First-principles data

Within PBEsol ΔSCF on r2SCAN+rVV10 geometries, a surface Ru atom (bonded to 6 Al and 4 Ru, and to Si of the adsorbate; 0.1 Å above the adsorbate-free surface's top heavy atom; one of 2 alike) beside intact adsorbed SiH2 on bare RuAl(110) (coverage 1.00 per nm²) (remark: its lab check passed, but had no case like this; at best metastable, as a reacted form is lower) is found to have a Ru 3d5/2 relative binding energy (substrate line set to zero) of 0.11 eV.